Formula	Symmetry	System	Functional	Remark	Result
bixbyite In2O3	Ia-3, cubic	substitutional N on the O site, N↑ − N↓ equivalent to 1 μB at q = 0 and 0 μB at q = -1	DFT-r2SCAN	-	mass-weighted displacement ΔQ between the charge states (0/-1) 2.32 amu^½ Å; largest displacement of an atom between the charge states (0/-1) 0.18 Å
Ti–O bond cleavage in Ti(OH)3-OTi(OH)3 (a cluster model of TiO2) by OH⁻ in aqueous solution	-	hydrolysis, 1 extra explicit water, 1 M etchant	B3LYP-D4/C-PCM	this method missed its lab check; the metal has fewer neighbors than in many solids, so may react far more easily than its film; the metal may hold too few waters; with so few waters the barrier may be far off; ωB97M-V's barriers on metals are below measured ones; forms with a further bridge, which can be much lower, were left out	Gibbs energy rise at 25 °C (between the two points that set ωB97M-V's barrier) 40.7 kJ/mol
clean (001) face of TiSi2 in the C54 structure	-	B atom (bonded to 3 H, and to Si and 2 Ti of the surface) of intact adsorbed BH3, θ = 0.64 nm⁻²	r2SCAN+rVV10	the thin slab distorts; the surface is metastable, as it has a lower form; a bond of the surface opens	shortest bond length B-H 1.21 Å; longest bond length B-H 1.26 Å; bond length B-Si (to the surface) 2.01 Å; shortest bond length B-Ti (to the surface) 2.75 Å; longest bond length B-Ti (to the surface) 2.80 Å; height above the adsorbate-free surface's top heavy atom 1.5 Å
Nb6 adsorbed on single-layer 1T-HfS2	-	lowest-energy geometry found, no chemical reaction with the support	rev-vdW-DF2	the same calculation in r2SCAN+rVV10 missed its lab check; rests on an intact structure that is metastable against reacting with the surface	binding energy per atom against isolated adatoms (positive if bound) 0.42 eV; energy to detach one atom as an isolated adatom 0.85 eV; energy per atom relative to the bulk metal 1.70 eV; energy to split into adsorbed clusters of 4 and 2 atoms 1.35 eV
fluorine interstitial close to the amorphous Al2O3/amorphous InGaZn4O7 interface	-	0.3 Å into amorphous Al2O3 from interface 1, bonded to 2 Al at charge +3 and to 1 Al + 1 Zn at charge -1	DFT-HSE06	one site in one model; the glass itself may hold the carrier; includes a wider rearrangement of the stack; involves a charge at which the stack's own anions bond to each other; the defect moves or rebonds away from this site; not converged with the cell's size; its depth differs with its charge; this method missed its lab check	transition level above valence band of amorphous InGaZn4O7 (+3/-1) 0.94 eV; transition level below conduction band of amorphous InGaZn4O7 (+3/-1) 1.53 eV; transition level above valence band of amorphous Al2O3 (+3/-1) 0.81 eV; transition level below conduction band of amorphous Al2O3 (+3/-1) 4.63 eV
bare ZrN(100)	-	ordered monolayer of the thiol C4H10S (R-SH → RS* + ½ H2, R = butyl), 3.18 molecules per nm², 1 per cell	BEEF-vdW on rev-vdW-DF2 geometries	this kind of calculation missed its lab check; such changes were mostly too negative	change in work function on coating 0.82 eV
Al2SbAs	P-4m2	O on Sb's site, an ordered alloy	r2SCAN+rVV10	-	Bader charge of the O atom (defect charge +1) -1.71 e; Bader charge of the O atom (defect charge -1) -1.73 e
orthorhombic Pca21 HfO2 in which La takes 12.5% of the metal sites by filling one adjacent metal plane after another normal to the a axis and 3.12% of the O atoms are removed to balance the charge	-	Hf28La4O62 cell at its equilibrium lattice parameters	DFT-HSE06	not checked against measurements	Hill bulk modulus 203 GPa; Hill shear modulus 94 GPa
the gas-phase oxidative addition RhCl(PF3) + SiHCl3 → RhH(SiCl3)Cl(PF3)	-	-	r2SCAN-D4//ωB97X-D3(BJ)	the same calculation in ωB97M-V missed its lab check on transition metals' reaction enthalpies	reaction enthalpy at 298 K -219.8 kJ/mol
low-quartz SiO2(0001), bare, siloxane-terminated	-	C atom (in C3H9Si; bonded to 3 H and Si; one of 3 alike) of the adsorbed product of the step SiMe3(NMe2) → SiMe3* + NMe2*, θ = 0.70 nm⁻²	HSE06 ΔSCF on r2SCAN+rVV10 geometries	not checked against measurements; the product may have lower forms	core-level C 1s binding-energy shift (relative to C bonded to 3 H and Si in gaseous SiMe3(NMe2)) -0.12 eV
a bilayer of HfSSe (Se-Hf-S from the bottom) on SnS2 in AbC AcB stacking	-	sites lettered from the bottom, anions in capitals, strained to a common lattice	rev-vdW-DF2	not checked against measurements	valence band maximum relative to the vacuum above -5.899 eV; conduction band minimum relative to the vacuum above -5.370 eV
gaseous GeH2Br2	-	name: dibromogermane	binary-encounter-Bethe (BEB) theory on G0W0 levels//ωB97X-D3(BJ)	this method missed its lab check	peak total electron-impact ionization cross section 12.7 Å²
the reaction CH3CH2C* → CH3CHC* + H* on Ir(100)	-	-	rev-vdW-DF2	not checked against measurements	reaction energy (each species adsorbed separately) -0.03 eV
hydroxylated hexagonal La2O3(0001), with 10.0 OH per nm²	-	surface O atom (bonded to 3 La; 1.0 Å below the adsorbate-free surface's top heavy atom) beside the adsorbed product of the step O-H* + ZnEt2 → O-ZnEt* + C2H6, coverage 0.83 per nm²	r2SCAN ΔSCF on r2SCAN+rVV10 geometries	its lab check passed, but had no case like this; one of several forms of this termination; the surface is metastable, as it has a lower form; the product may have lower forms; a little less sure, as it converged slowly	core-level O 1s binding energy (from the vacuum level of the adsorbate-free surface, calibrated to one measured line) 531.90 eV
H interstitial near the interface of pseudomorphic Al0.25Ga0.75As with GaAs(001)	-	z = 5.7 Å into GaAs from interface 1, at charge +1 1 As and 1 Ga neighbours, at charge -1 1 Ga neighbours	HISS	one site in one model; its depth differs with its charge; the same calculation in HSE06 missed its lab check	transition level above valence band of GaAs (+1/-1) 1.03 eV
hydroxylated m-ZrO2(001) at a bridging OH coverage of 7.5 nm⁻²	-	surface Zr atom (bonded to 6 O, and to O of the adsorbate; 1.1 Å below the adsorbate-free surface's top heavy atom) beside reacted acetic acid (split into C2H3O2 (on Zr) and H (on O)), θ = 0.93 nm⁻²	HSE06 ΔSCF on r2SCAN+rVV10 geometries	its lab check passed, but had no case like this; its calibration, in a metal, may not carry over; other products may be lower; less sure for a transition metal in a compound	core-level Zr 3d5/2 binding energy (from the vacuum level of the adsorbate-free surface, calibrated to one measured line) 187.05 eV
amorphous indium gallium zinc oxide with an atomic ratio of In:Ga:Zn = 2:1:1	-	Zn atom (neighbours O at 1.90, 1.92, 2.04 and 2.20 Å; nearest metal Zn at 2.90 Å; 3.39 Å from the defect) at an O vacancy (charge +2; the missing O was bonded to 1 In, 2 Ga and 1 Zn; nearest metals Ga at 2.1 Å, Ga at 2.3 Å, In at 2.7 Å, Ga at 3.0 Å and Zn at 3.0 Å)	DFT-r2SCAN	not checked against measurements; a learned potential made the glass; includes a lasting rearrangement of the glass; without the cell's charged background, about 0.2 eV higher per unit of positive charge; with the core hole its sign may differ	initial-state Zn 1s binding-energy shift (relative to its element's mean in the defect-free film) 0.47 eV; initial-state Zn 1s binding-energy shift (relative to the same atom without the defect) 0.40 eV
zincite (ZnO)	-	substitutional Au on the Zn site, off-centre Au configuration, q = +1, n_def = 1 × 10^20 cm^-3, phonon–electron scattering omitted	r2SCAN + T-matrix and Boltzmann transport	this method missed its lab check on dopants that give free carriers; the defect's scattering is probably a little low; sensitive to a small gap between the defect's levels	mean phonon-defect scattering rate (1.5 THz) 21 ns⁻¹; mean phonon-defect scattering rate (2 THz) 120 ns⁻¹; mean phonon-defect scattering rate (3 THz) 53 ns⁻¹; mean phonon-defect scattering rate (4 THz) 53 ns⁻¹
amorphous indium gallium zinc oxide with an atomic ratio of In:Ga:Zn = 2:1:3	-	O atom (neighbours Zn at 1.89 Å (which has 3 O), Zn at 1.93 Å (4 O), Zn at 2.06 Å (5 O), Zn at 2.14 Å (5 O); 2.22 Å from the defect) at an O vacancy with one H 3.5 Å away (charge 0; as H on metal; the missing O was bonded to 1 Ga and 3 Zn; the metals nearest to the vacant site are Zn at 1.6 Å, Zn at 2.0 Å, Zn at 2.0 Å, Zn at 2.2 Å and Zn at 3.2 Å)	DFT-r2SCAN	a learned potential made the glass; this form is never the stable one in HSE06	net s spin on the atom (in its PAW sphere) 0.003 electrons; net p spin on the atom (in its PAW sphere) 0.047 electrons
isolated slab of 7 cation layers cut parallel to the (010) plane of β-Ga2O3 (space group C2/m)	-	12.2 x 3.0 x 5.8 Å reference cell for hkl, uncovered surfaces	LDA on r2SCAN+rVV10 geometries	not checked against measurements	magnitude of the difference between its faces' vacuum levels 0.00 eV
the reaction Ti(CH3)Cl3* → TiCl3* + CH3* on Al-terminated γ-TiAl(110) precovered with 3.7 CH3CH(CH2)CH3 per nm²	-	1.37 nm² cell	harmonic transition-state theory on rev-vdW-DF2	this method missed its lab check on clean surfaces' barriers; the saddle has no imaginary mode on a rigid slab; the layer rearranges into a higher form than its reference, and a lower one may exist; may include a further rebuilding of the surface; any barrier to entering the layer is left out; may be too fast, as any rise to the separated fragments isn't counted	log10 of the reaction probability per collision from the gas (300 °C, if the layer doesn't block it) -9.2
clean (110) surface of tungsten	-	Cl atom (in Cl3W; bonded to W, and to 2 W of the surface) of the adsorbed product of the step WCl4* → WCl3* + Cl* (earlier: WCl5 dissociates at its bond to Cl), θ = 0.88 nm⁻²	PBEsol ΔSCF on r2SCAN+rVV10 geometries	its lab check passed, but had no case like this; the product may have lower forms	core-level Cl 2p3/2 binding energy (from the Fermi level, calibrated to one measured line) 199.56 eV
(001)-oriented Si with an otherwise H-saturated 2×1 surface reconstruction	-	reaction Br* + H* → HBr(g) (recombinative desorption) at facing atoms of two dimer rows (Si-Br and Si-H), in-plane supercell area of 2.36 nm²	rev-vdW-DF2//r2SCAN+rVV10	not checked against measurements	reaction energy (to the separated products) 3.26 eV
zinc blende SiC	-	substitutional vanadium on the Si site, 3C polytype, charge 0, spin 1/2, about D2d symmetry, nucleus: Si with 4 C at 1.89 Å, 4.36 Å from the atom with the most spin, mean of 4 alike	PBEsol on HSE06 geometries	not a gapped ground state in this method; the isotropic part lacks core polarization	isotropic ²⁹Si hyperfine coupling a -0.88 MHz; axial ²⁹Si hyperfine coupling b (A∥ = a + 2b) -0.12 MHz